Simulation summary

| Compound | Symmetry | System | Functional | Remark | Result |
|---|---|---|---|---|---|
| Ga3Al5As8 | P3m1 | -1.2% biaxial strain in the (11-20) plane | GGA-PBE | - | harmonic mean of the directional hole effective masses 0.193 m₀; E(ε) − E(0) 3.043 meV per atom; mean in-plane stress σ_∥ (positive = tensile) -1.693 GPa |
| α-Si3N4 | - | +2.4% (10-10) biaxial strain, out-of-plane dimension fixed | GGA-PBE | doubtful | harmonic mean of the directional hole effective masses 1.473 m₀ |
| Zn4GeSiO8 | I-4 | +4.5% uniaxial strain along [100] | GGA-PBEsol | doubtful | harmonic mean of the directional hole effective masses 3.247 m₀ |
| ordered Al0.5Ga0.5BN2 | Amm2 | uniaxial strain ε = +1% along [001] | GGA-PBEsol | - | harmonic mean of the directional hole effective masses 0.621 m₀; E(ε) − E(0) 1.020 meV per atom; σ (uniaxial, tension positive) 4.158 GPa |